Computed values

DFT-PBEsol run on karrooite (magnesium dititanate), Ta(Mg) defect, 1/6 substitution finished: lattice constant a = 3.764 Å, lattice constant b = 9.718 Å, lattice constant c = 10.03 Å, mean distance from the doped site to its 6 nearest neighbours = 1.993 Å, change in volume per atom = 1.476 %